First-principles data

amorphous SiO2 with 4.1 OH per nm², reaction O-H* + Ru(EtCp)2 → O-Ru(EtCp)* + EtCpH (Ru(EtCp)2 = bis(ethylcyclopentadienyl)ruthenium) at a full inhibitor layer of (3-aminopropyl)triethoxysilane (bound by APTES + H* → SiC7H18NO2* + C2H6O; 1.4 per nm²), 1.45 nm² cell by rev-vdW-DF2//r2SCAN+rVV10 (remark: not checked against measurements; one patch of a glass that a learned potential made; the slab has a lower form) -> ΔE, separated reactants → adsorbed products 1.25 eV
bare TiN(100) slab, reaction [C6H6N]* + Ru(tmm)(CO)3 → [C6H6N]Ru(tmm)(CO)2* + CO (Ru(tmm)(CO)3 = tricarbonyl(trimethylenemethane)ruthenium) at a full inhibitor layer of aniline (bound by aniline → C6H6N* + ½ H2; 4.5 per nm²), less one molecule per cell,, 1.78 nm² cell by rev-vdW-DF2//r2SCAN+rVV10 (remark: not checked against measurements) -> ΔE, separated reactants → adsorbed products 1.14 eV, reaction energy to the fully separated products, referenced to the separated reactants 1.22 eV
CH3CCH* + O* → CH2CCH* + OH* step on the (110) surface of Mo by rev-vdW-DF2 (remark: not checked against measurements) -> reaction energy with each species adsorbed separately 1.23 eV
the reaction CH2CCHCC* → CHCCHCC* + H* on Al/Ni-terminated NiAl(110) by RPBE//rev-vdW-DF2 (remark: not checked against measurements) -> reaction energy with each species adsorbed separately 0.68 eV
elementary step CHNHC* + * → CHNC* + H* on Ir(111) by optB88-vdW//rev-vdW-DF2 (remark: not checked against measurements) -> reaction energy with each species adsorbed separately 0.23 eV
hydroxylated monoclinic HfO2(-111), with 2.3 terminal OH and 2.3 bridging OH per nm², reaction O-Hf(NEtMe)3* + O → O-Hf(NEtMe)2(NMeCHMe)* + OH (hydrogen abstraction by a radical; following O-H* + Hf(NEtMe)4 → O-Hf(NEtMe)3* + HNEtMe; the grafted Hf is bonded to two O of the surface), 1.31 nm² cell by RPBE//r2SCAN+rVV10 (remark: not checked against measurements) -> reaction energy with both reactants and products at infinite separation -0.77 eV, reaction energy at the most stable site found, from separated reactants to separated products -0.83 eV
reaction Al(CH3CH(CH2)CH3)2(Cp)* → Al(CH3CH(CH2)CH3)(Cp)* + CH3CH(CH2)CH3* on Al-terminated Al3Ti(110) by r2SCAN+rVV10//rev-vdW-DF2 (remark: this method puts whole depositions too far uphill) -> reaction energy with each species adsorbed separately -0.76 eV
otherwise H-terminated 1 ML Ge on Si(001)-(2×1), reaction SnH2* → Sn* + H2(g) (elimination from an adsorbed fragment; the group's H leaves with one of its own H atoms) bridging neighbouring atoms of two dimers in one row (Ge and Ge), 2.36 nm² cell by HSE06-D3(BJ)//r2SCAN+rVV10 with a ωB97M-V cluster correction (remark: not checked against measurements) -> E_rxn to fully separated products 0.58 eV, ΔE_r to the adsorbed product state, prior to desorption 0.44 eV, product desorption energy 0.14 eV